First-principles data

aqueous-phase scission of the silicon–nitrogen bond in SiF₃-NHSi(CH₃)₃ (a molecular model for SiCN) by the OH⁻ ion (associative pathway, 3 additional explicit waters, etchant concentration 1 mol/L) was studied in PBE0-D3(BJ)/SMD//B3LYP-D4 (remark: this method missed its lab check), where its ΔG of the reactant complex vs. separated reactants (25 °C) equals 27.4 kJ/mol, its Gibbs free energy of the first transition state (Si-O bond formation and H transfer) relative to the separated reactants at 25 °C equals 35.8 kJ/mol, its ΔG for forming the first intermediate, an adduct, from the separate reactants at 25 °C equals -54.4 kJ/mol, its relative Gibbs energy of TS2 (hydrogen transfer, 25 °C, separated reactants as zero) equals -12.2 kJ/mol, its relative Gibbs energy of the adduct INT2 (25 °C, separated reactants as zero) equals -17.9 kJ/mol and its Int3 adduct free energy vs. free reactants (25 °C) equals -33.0 kJ/mol.

Within r²SCAN with semicore states, an O atom (bonded to 4 Zn at 1.86 to 2.08 Å) in amorphous ternary oxide containing gallium and zinc in a mole ratio of 1 to 5 (quenched structure 4, no defects) (remark: such values missed their lab check; a learned potential made the glass) is found to have a C_Q(¹⁷O) of 2.78 MHz.